First-principles data

Calculations on Sc substituting for Al at the asymmetric 35.4° grain boundary (1 -4 1)/(-11 -4 5) (Σ27) in L12 Al3Sc (minimum-energy configuration among those tested, 3.76 antisite atoms/nm²) with RPBE (remark: not checked against measurements) yield a segregation energy from a substitutional site in bulk Al3Sc (negative if bound) (mean per antisite atom) of -1.10 eV. Calculations on S on O's site next to Zr on Si's site in α-quartz SiO2 in P3221 (charge 0) with DFT (r2SCAN) yield a Bader charge of O (one atom 4.1 Å from the defect's centre) of -1.62 e and a Bader charge of Si (one atom 5.0 Å from the defect's centre) of 3.23 e. With detailed balance with unit sticking on optB88-vdW//rev-vdW-DF2, we obtain for CH3CH(CH3)OH/Al3Ti(110) (Al-terminated) (remark: the same calculation in rev-vdW-DF2 missed its lab check on binding energies) a log10 of the desorption rate constant in s⁻¹ (200 °C) of 7.7, a log10 of the desorption rate constant in s⁻¹ (300 °C) of 9.2 and a log10 of the desorption rate constant in s⁻¹ (400 °C) of 10.2. Calculations on silicon in Fd-3m (under uniaxial strain perpendicular to (111), in-plane lattice parameters fixed) with DFT (r2SCAN) yield a true tensile stress (at 18% tensile strain) of 20.9 GPa and a true tensile stress (at 21% tensile strain) of 20.5 GPa.